DFT results

Compound  Symmetry  System  Theory  Remark  Atomic spin population (Voronoi partitioning) [electrons]
hafnium dioxide (HfO2)  Pca21  substitutional tungsten impurity at the hafnium site, charge -2, spin 1, about C1 symmetry, nucleus: Hf with 8 O at 2.03 to 2.76 Å, 3.7 Å from the atom with the most spin  PBEsol on HSE06 geometries  this charge is never the stable one; the electron may be partly the host's own  0.011
3C-carborundum  F-43m  substitutional rhodium impurity at the silicon site, 3C polytype, charge -1, spin 1, about Cs symmetry, nucleus: C with 3 Si at 1.84 to 1.87 Å and 1 Rh at 2.02 Å, 2.02 Å from the atom with the most spin, the lower in isotropic coupling's size of 2 such  r²SCAN on HSE06 geometries  the ground state is unsure  0.101